Q: What does r2SCAN+rVV10 give for monoclinic P21/c Hf0.5Zr0.5O2 doped with 6.25% Ge on the cation sites (stress-free, one quasi-random Hf15Zr15Ge2O64 cell)?
A: The density is 7.844 g/cm³ and the effective polar phonon frequency is 345 cm-1.

Q: What does r2SCAN+rVV10 give for Pca21-phase Hf0.5Zr0.5O2 doped with 12.5% Gd and 6.25% Ge (cation-site basis) and containing 3.12% compensating O vacancies (O-site basis) (stress-free, one quasi-random Hf13Zr13Gd4Ge2O62 cell)?
A: The density is 7.987 g/cm³ and the effective polar phonon frequency is 288 cm-1.

Task: estimate the r2SCAN+rVV10 result for Ba-substituted m-phase HfO2 (P21/c) with a Ba cation fraction of 3.12% and a compensating O-vacancy fraction of 1.56% (clamped to the polar phase's (111) plane at -2% biaxial strain, in its own lowest orientation, one quasi-random Hf31BaO63 cell) (remark: the monoclinic phase is strongly distorted).
Answer: density 10.071 g/cm³ and effective polar phonon frequency 279 cm-1

Task: estimate the r2SCAN+rVV10 result for tetragonal (P42/nmc) HfO2 with Gd on 6.25% of the cation sites and compensating vacancies on 1.56% of the O sites (clamped to the polar phase's (001) plane at -2% biaxial strain, in its own lowest orientation, one quasi-random Hf30Gd2O63 cell).
Answer: density 10.649 g/cm³ and effective polar phonon frequency 213 cm-1

Q: What does r2SCAN+rVV10 give for tetragonal (P42/nmc) ZrO2 with Ce on 6.25% of the cation sites (clamped to the polar phase's (001) plane at -3% biaxial strain, in its own lowest orientation, one quasi-random Zr30Ce2O64 cell)?
A: The density is 6.296 g/cm³ and the effective polar phonon frequency is 241 cm-1.

Q: What does r2SCAN+rVV10 give for borosilicate glass with four B to 15 Si (remark: the glass is a bond-switching model)?
A: The density is 2.11 g/cm³.

Task: estimate the r2SCAN+rVV10 result for wurtzite Al0.67Sc0.33N alloyed with Lu at 4.17% of the cation sites (stress-free, one quasi-random Al30Sc16Lu2N48 cell).
Answer: density 3.767 g/cm³, effective polar phonon frequency (perpendicular to c) 604 cm-1 and effective polar phonon frequency (along c) 478 cm-1

Task: estimate the r2SCAN+rVV10 result for polar orthorhombic (Pca21) ZrO2 with Gd on 12.5% of the cation sites and compensating vacancies on 3.12% of the O sites ((111) film at +2% biaxial strain, one quasi-random Zr28Gd4O62 cell) (remark: the polar phase is strongly distorted; a more distorted form of the stress-free polar phase is lower).
Answer: density 6.077 g/cm³ and effective polar phonon frequency 233 cm-1